La$_{2}$Ni$_{4}$InSi$_{3}$ in #115 by DFT-r2SCAN -> unscreened free-electron (Drude) plasma energy 4.09 eV, smallest principal Drude plasma energy ħω_p 3.16 eV, lowest plasmon energy ħω_pl 14.38 eV, plasmonic quality factor −ε$_{1}$/ε$_{2}$ at 633 nm 0.09, solar absorptivity of the opaque material 43 %, daylight transmission at 10 nm thickness 33 %
NaAg4Br6 in Amm2 by r²SCAN+rVV10 -> unscreened free-electron (Drude) plasma energy 1.98 eV, smallest principal Drude plasma energy ħω_p 0.67 eV, lowest plasmon energy ħω_pl 1.64 eV, spectral width of the transmission window above the plasmon 2.09 eV, solar absorptivity of the opaque material 74 %, daylight transmission at 10 nm thickness 97 %
PrTi$_{2}$Al$_{20}$ in #227 by DFT-r2SCAN -> unscreened free-electron (Drude) plasma energy 3.11 eV, lowest plasmon energy ħω_pl 15.89 eV, plasmonic quality factor −ε$_{1}$/ε$_{2}$ at 633 nm 0.66, solar absorptivity of the opaque material 26 %, daylight transmission at 10 nm thickness 15 %, average interband ε₂ between 800 and 2500 nm 99
Ca$_{2}$Pt$_{2}$In in #71 by DFT-r2SCAN -> unscreened free-electron (Drude) plasma energy 4.91 eV, smallest principal Drude plasma energy ħω_p 3.69 eV, lowest plasmon energy ħω_pl 11.32 eV, plasmonic quality factor −ε$_{1}$/ε$_{2}$ at 633 nm 0.07, solar absorptivity of the opaque material 42 %, daylight transmission at 10 nm thickness 38 %
Ag$_{6}$AuZn in #38 by DFT-r2SCAN -> unscreened free-electron (Drude) plasma energy 7.87 eV, smallest principal Drude plasma energy ħω_p 7.56 eV, plasmonic quality factor −ε$_{1}$/ε$_{2}$ at 633 nm 3.6, solar absorptivity of the opaque material 13 %, daylight transmission at 10 nm thickness 43 %, spectral width of the indefinite-permittivity range 0.00 eV
Pd$_{5}$PtCu$_{2}$ in #55 by DFT-r2SCAN -> unscreened free-electron (Drude) plasma energy 5.67 eV, smallest principal Drude plasma energy ħω_p 5.51 eV, plasmonic quality factor −ε$_{1}$/ε$_{2}$ at 633 nm 0.80, solar absorptivity of the opaque material 26 %, daylight transmission at 10 nm thickness 22 %, spectral width of the indefinite-permittivity range 0.00 eV
TaTe$_{3}$ in #11 by r²SCAN+rVV10 -> unscreened free-electron (Drude) plasma energy 3.38 eV, smallest principal Drude plasma energy ħω_p 0.70 eV, lowest plasmon energy ħω_pl 18.17 eV, solar absorptivity of the opaque material 53 %, daylight transmission at 10 nm thickness 35 %, spectral width of the indefinite-permittivity range 0.43 eV
Y$_{4}$Ni$_{4}$Ga in #12 by DFT-r2SCAN -> unscreened free-electron (Drude) plasma energy 3.27 eV, smallest principal Drude plasma energy ħω_p 2.58 eV, lowest plasmon energy ħω_pl 13.69 eV, plasmonic quality factor −ε$_{1}$/ε$_{2}$ at 633 nm 0.17, solar absorptivity of the opaque material 39 %, daylight transmission at 10 nm thickness 26 %
YMnCoB$_{2}$ in #119 by DFT-r2SCAN -> unscreened free-electron (Drude) plasma energy 3.96 eV, lowest plasmon energy ħω_pl 18.06 eV, solar absorptivity of the opaque material 49 %, daylight transmission at 10 nm thickness 30 %, spectral width of the indefinite-permittivity range 0.00 eV, average interband ε₂ between 800 and 2500 nm 21
C14 ZrAl$_{2}$ in #194 by DFT-r2SCAN -> unscreened free-electron (Drude) plasma energy 2.26 eV, smallest principal Drude plasma energy ħω_p 2.12 eV, lowest plasmon energy ħω_pl 16.62 eV, solar absorptivity of the opaque material 43 %, daylight transmission at 10 nm thickness 18 %, spectral width of the indefinite-permittivity range 0.00 eV
Hf$_{2}$Be$_{2}$Tl in #65 by DFT-r2SCAN -> unscreened free-electron (Drude) plasma energy 3.83 eV, smallest principal Drude plasma energy ħω_p 2.82 eV, lowest plasmon energy ħω_pl 15.86 eV, solar absorptivity of the opaque material 46 %, daylight transmission at 10 nm thickness 26 %, spectral width of the indefinite-permittivity range 0.00 eV
Nb3AsSe3 in P63/m by DFT-r2SCAN -> unscreened free-electron (Drude) plasma energy 1.87 eV, smallest principal Drude plasma energy ħω_p 1.46 eV, lowest plasmon energy ħω_pl 20.24 eV, solar absorptivity of the opaque material 57 %, daylight transmission at 10 nm thickness 36 %, spectral width of the indefinite-permittivity range 0.00 eV
Sr$_{7}$Sb$_{3}$O$_{2}$ in #139 by r²SCAN+rVV10 -> unscreened free-electron (Drude) plasma energy 1.93 eV, smallest principal Drude plasma energy ħω_p 1.01 eV, lowest plasmon energy ħω_pl 8.72 eV, solar absorptivity of the opaque material 74 %, daylight transmission at 10 nm thickness 80 %, spectral width of the indefinite-permittivity range 0.04 eV
Pd$_{8}$SnSi$_{2}$ in #12 by DFT-r2SCAN -> unscreened free-electron (Drude) plasma energy 5.16 eV, smallest principal Drude plasma energy ħω_p 4.08 eV, plasmonic quality factor −ε$_{1}$/ε$_{2}$ at 633 nm 0.21, solar absorptivity of the opaque material 38 %, daylight transmission at 10 nm thickness 27 %, spectral width of the indefinite-permittivity range 0.00 eV
LaMg$_{4}$Pd$_{2}$ in #136 by DFT-r2SCAN -> unscreened free-electron (Drude) plasma energy 4.03 eV, smallest principal Drude plasma energy ħω_p 3.54 eV, lowest plasmon energy ħω_pl 10.44 eV, plasmonic quality factor −ε$_{1}$/ε$_{2}$ at 633 nm 0.54, solar absorptivity of the opaque material 33 %, daylight transmission at 10 nm thickness 30 %
YScP2 in P4/mmm by DFT-r2SCAN -> unscreened free-electron (Drude) plasma energy 2.02 eV, smallest principal Drude plasma energy ħω_p 1.95 eV, lowest plasmon energy ħω_pl 0.54 eV, spectral width of the transmission window above the plasmon 0.00 eV, solar absorptivity of the opaque material 60 %, daylight transmission at 10 nm thickness 35 %